{"compound": "strontium vanadate fluorapatite (FO₁₂Sr₅V₃)", "system": "lanthanum at the strontium position (La(Sr)), 4f position, fractional coordinates 1/3, 2/3, 0.0", "method": "r2SCAN with HSE06 band edges", "remark": "further charges may be stable", "no. of unpaired electrons for defect charge +1": 0.00, "no. of unpaired electrons for defect charge 0": 1}
{"compound": "ordered Ga₀.₇₅Al₀.₂₅N", "space_group": "#215", "system": "magnesium at the aluminum position (Mg(Al))", "method": "r2SCAN with HSE06 band edges", "remark": "further charges may be stable", "no. of unpaired electrons for defect charge 0": 1, "no. of unpaired electrons for defect charge -1": 0.00}
{"compound": "AgCd2AlO4", "space_group": "I-42m", "system": "Co on Al's site", "method": "r2SCAN with HSE06 band edges", "no. of unpaired electrons for defect charge +1": 5, "no. of unpaired electrons for defect charge 0": 4}
{"compound": "KLi₄NbO₅", "space_group": "#2", "system": "magnesium at the lithium position (Mg(Li)), Wyckoff 2i, at 0.16 -0.0 0.38 in direct coordinates", "method": "r2SCAN with HSE06 band edges", "no. of unpaired electrons for defect charge +1": 0.00, "no. of unpaired electrons for defect charge 0": 1}